At the LDA level, a (0001) slab of MoRu$_{2}$ [P6$_{3}$/mmc, #194] (6.5 Å thick film) shows a density of states N(E) averaged over approximately E$_{F}$ ± 0.2 eV of 1.514 states/eV per atom.
According to r2SCAN+rVV10, copper on the silver site in Fr$_{2}$AgF$_{6}$ [Fm-3m, #225] (site fraction 1/4) has a density of states N(E) averaged over approximately E$_{F}$ ± 0.4 eV of 0.233 states/eV per atom, a spin polarisation of the electronic states near the Fermi level of 95.11 %, a M$_{tot}$ per cell of 4 μB and a largest atomic spin magnetic moment of 0.941 μB.
According to HSE, a two-dimensional (2D) nanosheet of MnPdTe$_{2}$ [R3m, #160] (3-layer) has a magnetization M of 0.98 Bohr magnetons per atom.
According to LDA, SrMg$_{4}$Pd$_{2}$ [P4$_{2}$/mnm, #136] has a density of states N(E) averaged over approximately E$_{F}$ ± 0.4 eV of 0.422 states/eV per atom.
At the r2SCAN+D3(BJ)-ATM level, Rh$_{2}$Sn$_{3}$ [P6$_{3}$/mmc, #194] shows a density of states N(E) averaged over approximately E$_{F}$ ± 0.2 eV of 0.351 states/eV per atom.
At the PBEsol+DMFT level, Cr2TeO6 [P42/mnm] shows a calculated energy gap of 2.19 eV.
At the r2SCAN+D3(BJ) level, Au substituting for Pt in PtPdSn4 [P4/mmm] (1 in 4) (remark: doubtful: it includes the strain energy of another functional's geometry) shows a substitution energy E$_{sub}$ of 1.24 eV.
At the r²SCAN level, LaCr$_{4}$Al$_{8}$ [C2/m, #12] shows a density of states N(E) averaged over approximately E$_{F}$ ± 0.4 eV of 0.552 states/eV per atom, a spin polarisation of the electronic states near the Fermi level of -9.53 % and a largest atomic spin magnetic moment of 1.206 μB.
According to r²SCAN, Ti$_{3}$Fe$_{3}$AsP$_{2}$ [P-62m, #189] has a formation energy per atom of -0.80 eV/atom.
According to GGA-PBEsol, cadmium on the mercury site in BeHg$_{2}$Te$_{3}$ [Cm, #8] (site fraction 1/12) has a calculated largest E$_{g}$ near the Fermi energy of 0.501 eV and a calculated electronic gap between occupied and empty levels of 0.501 eV.
According to r2SCAN+SOC, a neutral Zn-on-Ge antisite (5-fold site) in Sr2ZnGa4Ge3 [P-4m2] (30-atom cell, from the pure elements) (remark: doubtful: it includes the strain energy of another functional's geometry) has a ΔE$_{f}$ of -0.06 eV.
At the r2SCAN+SOC level, the (010) surface of Hf3Mo2Pd [Cmmm] (6.9 Å film) shows an E$_{vac}$ − E$_{F}$ of 4.53 eV.
At the r2SCAN-L level, the (110) surface of La5P4S [I4/mmm] (11.9 Å film) shows a calculated energy gap of 0.00 eV.
According to HSE, AgFeRh$_{4}$AlGa [I-4m2, #119] has a calculated energy gap of 0.00 eV.
At the GGA-PBEsol level, ScZrZn2 [P4/mmm] (remark: without LO-TO splitting) shows a highest optical phonon frequency at Γ of 212 1/cm.
According to GGA-PBEsol, a (11-20) slab of TiAuAl [P6$_{3}$/mmc, #194] (8.8 Å thick film) has a density of states N(E) averaged over approximately E$_{F}$ ± 0.2 eV of 0.978 states/eV per atom.